reaction Ru(cymene)(chd)* + O* → Ru(cyclo[C(CH(CH2)(CH3))CHCHC(CH3)CHCH])(chd)* + OH* on Ru(10-15) precovered with 5.9 O per nm², 1.69 nm² cell, chd: 1,3-cyclohexadiene, cymene: p-cymene by rev-vdW-DF2 (remark: the layer rearranges into a higher form than its reference, and a lower one may exist; the search may have missed a lower arrangement of the layer) -> TS C···H distance (bond cleavage) 1.46 Å, transition-state H–O distance for the bond being formed 1.29 Å, TS imaginary mode frequency with a frozen slab (absolute value) 1494 cm⁻¹, transition-state net Bader charge of the adsorbate -0.93 e, zero-point energy correction to the forward activation energy -0.11 eV
amorphous SiO2 with 4.1 OH per nm², band of the symmetric C-H stretch of CH3 bonded to C (3 modes per cell) at the reacting site before the step O-H* + O-Hf(NEtMe)3* → (O)2Hf(NEtMe)2* + HNEtMe (earlier: Hf(NEtMe)4 binds at O-H and loses NEtMe as HNEtMe), 1.5 nm² cell by PBEsol (remark: such values missed their lab check in r2SCAN+rVV10; one small patch, and a learned potential made the glass) -> intensity-weighted centroid of the harmonic frequencies 2935 cm⁻¹